DFT results

We ran r2SCAN meta-GGA on orthorhombic Y$_{7}$Pt$_{2}$Se$_{2}$ (010) (Imm2) (15.1 Å film) and found that its density of states within about 0.2 eV of the Fermi level is 0.913 states/eV per atom.